Simulation summary

Crystal  Space group  System  Theory  Mean-field ordering temperature by the fit to orders in HSE06 [K]  Curie-Weiss temperature by the fit to orders in HSE06 [K]  Magnon bandwidth by the fit to orders in HSE06 [meV]
GdRhTe  F-43m  transition: either  HSE06 fit to orders  23  23  2